DFT results

La2Cu2GeSn (P-6m2); r²SCAN; second-order elastic constant C44: 44.80 GPa; ν_VRH: 0.263; polycrystalline longitudinal sound velocity: 4.376 km/s; polycrystalline shear wave velocity: 2.482 km/s; elastic-constant Debye temperature T_D: 286.3 K
BaSn2Te3 (P-3m1); r²SCAN; theoretical density: 5.778 g/cm3; mean nearest-neighbor separation: 3.275 angstrom; lattice parameter along the a axis: 4.665 angstrom; c lattice constant: 11.55 angstrom; mean bond length between the Ba site and its 6 nearest neighbours: 3.468 angstrom
RbScIn₂Cl₆ (R3); HSE; calculated direct band gap: 4.324 eV; second-order elastic constant C11: 20.10 GPa; second-order elastic constant C12: 17.71 GPa; second-order elastic constant C13: 9.56 GPa; second-order elastic constant C33: 11.23 GPa; second-order elastic constant C44: 5.10 GPa
Y₂ScNiCu₂Al₃ (Amm2); GGA-PBEsol (remark: without LO-TO splitting); ω_max(Γ): 314 1/cm
SrAl (Cmcm); r²SCAN; density of states N(E) averaged over approximately E_F ± 0.2 eV: 0.810 states/eV per atom; Fermi-surface average of v_F: 3.492 10⁵ m/s; Drude ħω_p (rms average over x, y and z): 2.939 eV; mean ρ_0 × λ over crystal directions: 24.50 10⁻¹⁶ Ω m²
TiIrPtAu (Pmmm); HSE; K_0: 254 GPa
HfVSe₂Te₂ (P3̄m1); r²SCAN+rVV10; net magnetic moment μ: 0.21 Bohr magnetons per atom
ordered GeS₀.₆Te₀.₄ (C2/m); GGA-PBEsol; G_VRH: 42.82 GPa; Young's modulus E in the Hill approximation: 102.8 GPa; ν_VRH: 0.201; polycrystalline longitudinal sound velocity: 4.576 km/s; polycrystalline shear wave velocity: 2.800 km/s; elastic-constant Debye temperature T_D: 329.9 K
SiRu2O6 (P-31m); PBEsol+SOC; net magnetic moment μ: 0.11 Bohr magnetons per atom
NiAs-type TiS, +1.5% shear deformation between [112̄0] and [11̄00]; r²SCAN; lowest zone-centre optic mode frequency (negative when imaginary): 242.4 1/cm
Y₃SbBi₂ (P3̄m1); MACE-MPA-0 (machine-learned potential); formation energy from the elements: -1.00 eV per atom
Ca₃AsBrCl₂ (P4/mmm); GAM; formation energy from the elements: -1.69 eV per atom